Calculated properties

At the DFT-LDA level, a (100) slab of ordered AlP₀.₂As₀.₈ in I4̄ (film thickness 4.5 Å) (remark: doubtful: it includes the strain energy of another functional's geometry) shows a specific surface energy of 1.12 J/m2.
According to HSE06@PBE, Na₂S in Pnma has a computed band-gap energy of 3.23 eV.